DFT results

RP-type layered perovskite Sr5Zr4O13, stress-free
functional: GGA-PBEsol
remark: not checked against measurements
reaction energy from 4 perovskite SrZrO3 and 1 rock-salt SrO: 69.8 meV per formula unit